Calculated properties

Within HSE06, rhombohedral ordered In0.4Ga0.6As0.8Sb0.2 [R3m, no. 160] (-1% isotropic strain within the (0001) plane) is found to have a theoretical electronic band gap of 0.00 eV. Within EAM (force field), tetragonal Ti-Pt-Pd compound TiPt6Pd [P4/mmm, no. 123] (-1% isotropic strain within the (001) plane) is found to have an energy relative to the unstrained structure of 2.006 meV/atom and a direction-averaged in-plane stress σip (positive for tension) of -2.081 GPa. cubic Li-Zr-Pt-Ga compound LiZrPtGa [F-43m, no. 216] was studied in PBEsol, where its bulk modulus B0 equals 143 GPa. Within LDA, half-Heusler PdSbY (-3.6% biaxial (001) strain at constant perpendicular cell length) is found to have a theoretical direct band gap of 1.303 eV. monoclinic Ta-Cu compound Ta2Cu [P2_1/m, no. 11] was studied in PBEsol, where its mean density of states in a window of roughly ±0.2 eV centred on EF equals 0.938 states/eV per atom, its modulus of rigidity (Hill average) equals 52.87 GPa, its polycrystalline Young's modulus (Hill) equals 145.3 GPa, its Poisson's ratio from the Hill-averaged bulk and shear moduli equals 0.375, its vL (polycrystal) equals 4.182 km/s and its polycrystalline transverse sound velocity equals 1.873 km/s. Within r2SCAN, trigonal Al5GaN5P [P3m1, no. 156] is found to have a volume of 11.8 Å^3/atom. Within PET-OMat-S (machine-learned potential), orthorhombic ordered AlAs0.4Sb0.6 [Imm2, no. 44] is found to have a Debye temperature from elastic wave velocities of 312.3 K. monoclinic Cu2SeSnTe3Zn [Cm, no. 8] (+1% isotropic strain within the (001) plane) was studied in HSE06, where its volume equals 27.8 Å^3/atom. Within PET-OMat-S (machine-learned potential), hexagonal Co-Pt-Ni compound Co4PtNi [P6/mmm, no. 191] (at p = 12 GPa) is found to have a volume of 11.2 Å^3/atom. hexagonal AsBGaN [P-6m2, no. 187] was studied in HSE06+D3(BJ), where its theoretical direct band gap equals 0.621 eV. orthorhombic ordered CsMg0.5Cd0.5As0.25P0.75 [Fmm2, no. 42] was studied in SCAN (remark: doubtful: it includes the strain energy of another functional's geometry), where its ΔHf equals -0.63 eV per atom. Within PBEsol, cubic Ti-Pd-Ni-Al compound TiPdNiAl [F-43m, no. 216] is found to have a theoretical electronic band gap of 0.00 eV. Within r2SCAN, B3 AlSb (+2.4% isotropic strain within the (110) plane) is found to have a lowest zone-center optical phonon frequency (negative if imaginary) of 297.3 1/cm, a Tr(κL)/3 at 300 K of 66.36 W m⁻¹ K⁻¹ and an average κL at 300 K (isotopically pure) of 72.80 W m⁻¹ K⁻¹. In experiments on unstrained AlSb (zincblende, F-43m), the thermal conductivity is 57 W/(m K) (298 K). Mn3Co [Pmmm] was studied in SevenNet-0 (machine-learned potential) (remark: without LO-TO splitting), where its top zone-centre optical mode equals 266 1/cm. Within M06-SX, rhombohedral nickel zirconium oxide (NiZrO3) [R-3, no. 148] (+1.5% isotropic strain within the (10-10) plane) is found to have a theoretical electronic band gap of 5.56 eV. Within PBEsol, cubic potassium barium rhenium oxide (KBa2ReO6) [Fm-3m, no. 225] is found to have a volume of 15.9 Å^3/atom. monoclinic ordered Al0.5In0.5GaNAs [Pm, no. 6] (+4.5% isotropic strain within the (001) plane) was studied in r2SCAN, where its lowest zone-center optical phonon frequency (negative if imaginary) equals 85.20 1/cm. tetragonal PSiTa [P4/nmm, no. 129] was studied in HSE06, where its mean density of states in a window of roughly ±0.2 eV centred on EF equals 0.171 states/eV per atom, its modulus of rigidity (Hill average) equals 133.9 GPa, its polycrystalline Young's modulus (Hill) equals 326.4 GPa, its elastic modulus C11 equals 350.3 GPa, its elastic modulus C12 equals 110.4 GPa and its elastic modulus C13 equals 89.52 GPa. Within BEEF-vdW, In2AlGaSe4 [I-42m] is found to have a ΔHf of -0.62 eV per atom. trigonal ordered Mg0.125Hg0.875S0.125Se0.875 [P3m1, no. 156] (fixed MgCd7SSe7 cell) was studied in HLE17 (remark: doubtful: the gap is so narrow that the bands may be crossed or inverted), where its theoretical direct band gap equals 0.077 eV. Ti2MoZn [Fm-3m] was studied in PBEsol (remark: without LO-TO splitting), where its top zone-centre optical mode equals 246 1/cm. Rb2AsF5 [I4mm] was studied in r2SCAN (remark: doubtful), where its directional harmonic mean hole mass ⟨1/mh*⟩⁻¹ equals 7.529 m₀. Within PET-OMAD-S (machine-learned potential), hexagonal Sr-Pt-Zn compound SrPtZn [P-6m2, no. 187] (remark: without LO-TO splitting) is found to have a top zone-centre optical mode of 207 1/cm. MgAlGaSnAs4 [I-4] was studied in r2SCAN, where its directional harmonic mean hole mass ⟨1/mh*⟩⁻¹ equals 0.204 m₀, its largest normal-mode wavenumber at the simulation cell's Brillouin-zone center equals 334.7 1/cm and its ΔH_mix relative to MgGa2SnAs4 (I-42m) and MgAl2SnAs4 (I-42m) equals 1.309 meV/atom. Within PET-OMat-S (machine-learned potential), Na2YSbTe4 [P2/m] is found to have a modulus of rigidity (Hill average) of 16.05 GPa, a polycrystalline Young's modulus (Hill) of 40.41 GPa, a Poisson's ratio from the Hill-averaged bulk and shear moduli of 0.259, a vL (polycrystal) of 3.165 km/s, a polycrystalline transverse sound velocity of 1.806 km/s and a Debye temperature from elastic wave velocities of 187.5 K. Within TASK, tetragonal Cl4Fr2I2Mn [I4/mmm, no. 139] (-0.5% isotropic strain within the (001) plane) is found to have a maximum local spin moment of 3.620 Bohr magnetons. SrIn2 [I41/amd] was studied in vdW-DF-C09, where its ΔHf equals -0.44 eV per atom. orthorhombic SbTeZn2 [Amm2, no. 38] was studied in PBEsol, where its lowest zone-center optical phonon frequency (negative if imaginary) equals 63.91 1/cm, its total EPC strength λ equals 0.672 and its mean free path le of conduction electrons at 300 K equals 5.471 nm. BaMgAu2Zn [I-4m2] was studied in PBEsol, where its resistivity ρ at 300 K equals 16.8 μΩ·cm. Within PBEsol, trigonal ordered K0.75Rb0.25TlS [P3m1, no. 156] is found to have an elastic modulus C33 of 26.98 GPa, an elastic modulus C44 of 9.29 GPa, a largest normal-mode wavenumber at the simulation cell's Brillouin-zone center of 223.0 1/cm, a ΔH_mix relative to RbTlS (P3m1) and KTlS (P3m1) of 0.484 meV/atom, a Poisson's ratio from the Hill-averaged bulk and shear moduli of 0.294 and a vL (polycrystal) of 2.392 km/s. Within PBEsol, SnGe2S6 [C2/c] is found to have a volume of 24.3 Å^3/atom. Within PBEsol, orthorhombic Ba-Ag-Mg compound Ba2AgMg [Amm2, no. 38] is found to have a theoretical electronic band gap of 0.00 eV.